{"compound": "ordered Hg0.25Zn0.75Te", "space_group": "Amm2", "system": "-3% axial strain in the [010] direction", "method": "GGA-PBEsol", "calculated bandgap [eV]": 0.52}
{"compound": "BeCd4Se2Te3", "space_group": "Cm", "system": "+2% strain along [001], no Poisson relaxation", "method": "r²SCAN", "calculated bandgap [eV]": 0.99}